wurtzite AlN (P63mc), Ga on Al's site next to interstitial N, charge +1, spin 1, about Cs symmetry, nucleus: N with 1 N at 1.27 Å, 1 Al at 1.90 Å and 1 Ga at 1.96 Å, part of the defect and with the most spin
functional: HSE06
isotropic ¹⁴N hyperfine coupling a: 11.1 MHz
axial ¹⁴N hyperfine coupling b (A∥ = a + 2b): 13.2 MHz
quadrupole coupling eQVzz/h of ¹⁴N: -1.18 MHz
field-gradient asymmetry η: 0.18
net spin on the atom (in its Voronoi cell): 0.851 electrons
net s spin on the atom (in its PAW sphere): 0.018 electrons